First-principles data

| crystal | space group | method | average interband ε_2 from 800 to 2500 nm | mean absorption cross section per unit volume of a small sphere in water at wavelengths from 700 to 1350 nm [μm² per μm³] | mean absorption cross section per unit volume of a small sphere in water at wavelengths from 400 to 700 nm [μm² per μm³] |
|---|---|---|---|---|---|
| TiNb8C8 | P-31m | DFT-r2SCAN | 59.6 | 3.8 | 16.9 |
| Ca₅Ga₃ | I4/mcm, #140 | DFT-r2SCAN | 25.8 | 7.6 | 35.2 |
| MgAg5Zn4 | C2/m | DFT-r2SCAN | 60.2 | 2.6 | 12.2 |
| ThAu₂Ge₂ | I4/mmm, #139 | DFT-r2SCAN | 34.7 | 4.8 | 13.4 |
| YMg₂Ni | Cmcm, #63 | DFT-r2SCAN | 40.2 | 5.5 | 18.5 |
| ZnAl | R3̄m, #166 | DFT-r2SCAN | 120.4 | 0.9 | 3.4 |
| NaHf2S4 | P2/m | DFT-r2SCAN | 0.3 | 17.0 | 2.8 |
| K₃SrNiGe | P4/nmm, #129 | DFT-r2SCAN | 11.3 | 17.7 | 68.6 |